Formula & Space group & Case & Functional & Average nearest-neighbor distance ⟨dNN⟩ [Å] & Distance between the top and bottom atomic planes of the slab [Å] & Smallest interatomic separation [Å] \\
\hline
Ti-Au-Zn compound TiAu3Zn3 & R-3 & (10-11) surface plane, d_slab = 11.0 Å & DFT (PBEsol) & 2.566 & 8.867 & 2.489 \\
La2PtN2 (lanthanum platinum nitride) & I4/mmm & (110) surface plane, d_slab = 10.5 Å & r2SCAN meta-GGA & 2.202 & 7.819 & 2.101 \\